With r2SCAN+rVV10, we obtain for hafnium niobium selenide (HfNb2Se6) [No. 12] a V_zz(Hf) of -11.2 ×10²¹ V/m², a η_Q(Hf) of 0.91, a Hf quadrupolar coupling magnitude of 912 MHz, a frequency of the uppermost Hf NQR line of 178 MHz, a V_zz(Nb) of -6.68 ×10²¹ V/m² and a η_Q(Nb) of 0.61.
With r²SCAN, we obtain for RhPtGaAl [P4mm] a V_zz(Rh) of -1.44 ×10²¹ V/m², a η_Q(Rh) of 0.00, a V_zz(Ga) of 0.33 ×10²¹ V/m², a η_Q(Ga) of 0.00, a Ga quadrupolar coupling magnitude of 1.36 MHz and a frequency of the uppermost Ga NQR line of 0.681 MHz.
Calculations on V6IrAs [Pm-3] with r²SCAN yield a V_zz(V) of 4.35 ×10²¹ V/m², a η_Q(V) of 0.46, a V quadrupolar coupling magnitude of 5.47 MHz, a frequency of the uppermost V NQR line of 1.15 MHz, a V_zz(Ir) of 0.00 ×10²¹ V/m² and a V_zz(As) of 0.00 ×10²¹ V/m².
With r²SCAN, we obtain for YbNiAl [P-62m] a V_zz(Al) of 0.56 ×10²¹ V/m², a η_Q(Al) of 0.23, an Al quadrupolar coupling magnitude of 1.97 MHz and a frequency of the uppermost Al NQR line of 0.585 MHz.
Calculations on intermetallic Y4NiRh [No. 15] with r²SCAN yield a V_zz(Ni) of 5.14 ×10²¹ V/m², a η_Q(Ni) of 0.71, a Ni quadrupolar coupling magnitude of 20.2 MHz, a frequency of the uppermost Ni NQR line of 10.9 MHz, a V_zz(Rh) of 7.01 ×10²¹ V/m² and a η_Q(Rh) of 0.69.
With r²SCAN, we obtain for Hf2CuAs [P21/m] a V_zz(Cu) of 3.66 ×10²¹ V/m², a η_Q(Cu) of 0.92, a Cu quadrupolar coupling magnitude of 19.4 MHz, a frequency of the uppermost Cu NQR line of 11.0 MHz, a V_zz(As) of 2.93 ×10²¹ V/m² and a η_Q(As) of 0.23.
Calculations on NaCaMgFeSi4O12 [No. 5] with r2SCAN+U yield a V_zz(Na) of 1.13 ×10²¹ V/m², a η_Q(Na) of 0.37, a Na quadrupolar coupling magnitude of 2.85 MHz, a frequency of the uppermost Na NQR line of 1.45 MHz, a V_zz(Ca) of 4.72 ×10²¹ V/m² and a η_Q(Ca) of 0.56.
Calculations on francium hafnium selenide (Fr2HfSe3) [No. 63] with r2SCAN+rVV10 yield a V_zz(Fr) of -11.7 ×10²¹ V/m², a η_Q(Fr) of 0.84, a V_zz(Hf) of 8.65 ×10²¹ V/m², a η_Q(Hf) of 0.77, a Hf quadrupolar coupling magnitude of 705 MHz and a frequency of the uppermost Hf NQR line of 141 MHz.
With r²SCAN, we obtain for silver chromium hafnium sulfide (AgCrHfS4) [No. 10] a V_zz(Hf) of -3.35 ×10²¹ V/m², a η_Q(Hf) of 0.23, a Hf quadrupolar coupling magnitude of 273 MHz and a frequency of the uppermost Hf NQR line of 58.2 MHz.
Calculations on intermetallic ZrCo6Zn6 [No. 71] with r²SCAN yield a V_zz(Zr) of 3.25 ×10²¹ V/m², a η_Q(Zr) of 0.87, a Zr quadrupolar coupling magnitude of 13.8 MHz and a frequency of the uppermost Zr NQR line of 3.73 MHz.
Calculations on Mg3PdPt2In3 [P-62m] with r²SCAN yield a V_zz(Mg) of -0.78 ×10²¹ V/m², a η_Q(Mg) of 0.70, a Mg quadrupolar coupling magnitude of 3.77 MHz, a frequency of the uppermost Mg NQR line of 1.05 MHz, a V_zz(Pd) of 5.34 ×10²¹ V/m² and a η_Q(Pd) of 0.00.
Calculations on YZrZn [Cmcm] with r²SCAN yield a V_zz(Zn) of -0.88 ×10²¹ V/m², a η_Q(Zn) of 0.43, a Zn quadrupolar coupling magnitude of 2.59 MHz and a frequency of the uppermost Zn NQR line of 0.751 MHz.